Computed values

formula	case	method	remark	computed mean energy of the lowest minority-spin Sb p level in the gap (above the valence band edge) [eV]	computed bottom of the lowest minority-spin Sb p level in the gap (above the valence band edge) [eV]	computed top of the lowest minority-spin Sb p level in the gap (above the valence band edge) [eV]	filling of the lowest minority-spin Sb p level in the gap [%]	share on Sb of the lowest minority-spin Sb p level in the gap [%]
4H-SiC (P63mc) with Sb on 6.25% of the C sites (3.0×10²¹ cm⁻³)	periodic array of neutral dopants, site beside 4 Si (hexagonal), at the undoped r2SCAN lattice, site symmetry 3m, no spin-orbit coupling	HSE06 on r2SCAN geometries	not checked against measurements; another form is close in energy, and other methods may prefer it; the valence band edge is ill-defined	0.060	-0.22	0.12	100	40